Simulation summary

formula  space group  case  theory  remark  heat of formation [eV atom⁻¹]  measured
orthorhombic tungsten hemicarbide  -  -  DFT-PBEsol  -  -0.09  W2C (phase not stated): formation enthalpy -6.3 kcal/mol (298 K, combustion calorimetry)
YScInN3  Imm2  -  DFT-r2SCAN  doubtful: it includes the strain energy of another functional's geometry  -1.35  -
Ge5CSi10  P1  -  DFT-PBE  doubtful: it includes the strain energy of another functional's geometry  0.13  -
6H-CdI2  P-3m1  -  DFT (LDA)  -  -1.12  CdI2 (hexagonal): formation enthalpy -203.3 kJ/mol (298 K)
Li2SeO  P63mc  -  MACE-MPA-0 (machine-learned potential)  -  -1.09  -
TiRu3O8  P2/m  -  DFT-PBE  doubtful: it includes the strain energy of another functional's geometry  -1.49  -
Ti2CuAl  Pmmm  -  MACE-MPA-0 (machine-learned potential)  -  -0.22  -
In3GaSbAs3  Pm  -  revPBE  doubtful: it includes the strain energy of another functional's geometry  -0.19  -
Ta2VCN2  Pm  -  DFT-PBEsol  -  -0.88  -
ZnCo6P4  P-6m2  -  SCAN  doubtful: it includes the strain energy of another functional's geometry  -0.44  -
TiNbC2  P-6m2  -  DFT-PBE  -  -0.20  -
HfVAlC  P-6m2  P3m1 order with 0% unlike pairs  optB88-vdW  doubtful: it includes the strain energy of another functional's geometry  -0.61  -
gadolinium(III) oxide  P-4m2  -  SevenNet-l3i5 (machine-learned potential)  -  -3.27  Gd2O3 (Ia-3): formation enthalpy -3.7718 eV/atom (298.15 K)
Sn2GeSi  Pmm2  -  SevenNet-0 (machine-learned potential)  doubtful: it relaxed to a cell whose proportions differ from the given one's by over 8%  0.09  -
SnSiO4  P21/c  -  DFT-PBE  -  -2.03  -
CdCr3Mn4O12  R-3  -  PBE+U  -  -1.91  -